r2SCAN gives an O atom (neighbours Ga at 1.89 Å (which has 5 O), Zn at 2.05 Å (4 O), Zn at 2.10 Å (5 O), In at 2.19 Å (4 O)) in melt-quenched amorphous InGaZnO<sub>4</sub> (quench rate 3 K/ps) (defect-free, quenched sample 7) (remark: not checked against measurements; a learned potential made the glass) an initial-state O 1s core-level binding energy shift relative to the O average in the defect-free film of 0.16 eV. HSE06 predicts that Co on Al's site in zinc-blende AlAs (space group F-43m) (in its lowest form at each charge) (remark: not checked against measurements) has a defect relaxation volume for q = 0 of -1.4 Å3, a dE_f/dε for biaxial strain in the (001) plane, tension positive, q = 0 of 7 meV/%, a lowest slope of formation energy vs. tensile strain among defect orientations, uniaxial stress along [110], charge 0 of -18 meV/% and a maximum ∂E<sub>form</sub>/∂ε over orientations, uniaxial tension along [110] with lateral relaxation, charge state 0 of 25 meV/%. r2SCAN+rVV10//rev-vdW-DF2 gives the reaction CH2C(C)CCHCHC(C)CCHO* → CCHCHC(C)CCHO* + CH2CC* on Ru(0001) (remark: the same calculation in rev-vdW-DF2 missed its lab check) an intrinsic activation energy of the surface step, from the adsorbed reactant of 0.87 eV. rev-vdW-DF2//r2SCAN+rVV10 predicts that the reaction SiCl2(g) + Cl* → SiCl3* (insertion in a surface bond) at a surface Si atom on Cl-terminated Si(001)-(2×1) under −3.0% in-plane strain (2.22 nm² cell) (remark: not checked against measurements) has a precursor-state adsorption energy before reaction (negative = bound) of -0.27 eV and an energy of reaction, from isolated reactants to product of -1.08 eV.